Computed values

Ti₃WO₉ in C2, monoclinic
functional: r²SCAN+U
density: 5.56 g/cm³
energy above competing phases: 38 meV/atom

Nb₂S₃ in P3̄1m, trigonal
functional: PBEsol
density: 5.43 g/cm³
energy above competing phases: 16 meV/atom
states at Fermi level: 0.30 per eV per atom
measured: Nb2S3 (phase not stated): density = 5.9 g/cm³ (pycnometry)

NdRuO₃ perovskite
functional: r2SCAN
density: 7.97 g/cm³

Sr₁₈AgAu₃₂ in Pmm2, orthorhombic
functional: r²SCAN+rVV10
density: 10.17 g/cm³
energy above competing phases: 38 meV/atom
cohesive energy: 3.85 eV/atom
states at Fermi level: 0.32 per eV per atom

Sc₂Se₃ in R3̄m, rhombohedral
functional: r²SCAN+D4
density: 4.46 g/cm³
energy above competing phases: 68 meV/atom
measured: Sc2Se3 (Sc2S3 type, orthorhombic, Fddd): density = 4.55 g/cm³ (298 K)

Sr2NdSbO6 in P21/c
functional: r2SCAN
density: 6.03 g/cm³
energy above competing phases: -26 meV/atom
measured: Sr2NdSbO6 (tetragonal): density = 6.13 g/cm³

ScNbC₂ in R3̄m, rhombohedral
functional: r2SCAN
density: 5.71 g/cm³
energy above competing phases: -39 meV/atom
cohesive energy: 7.17 eV/atom
states at Fermi level: 0.13 per eV per atom

SrAu₂F₈ in I4̄, tetragonal
functional: r²SCAN+rVV10
density: 6.56 g/cm³
energy above competing phases: -95 meV/atom
cohesive energy: 3.62 eV/atom